Formula & Symmetry & System & Method & Remark & Energy of formation [eV] \\
\hline
ZrOsAs & P31m & neutral Zr antisite on the Os site, pure-element reservoirs, 27-atom supercell & HSE06 & doubtful: it includes the strain energy of another functional's geometry & 0.0 \\
Rh₃Ni₂ & I4/mmm & neutral Rh vacancy (next to 4 Ni and 8 Rh), Ni-rich environment, 25 atoms per supercell & PBEsol & - & 1.9 \\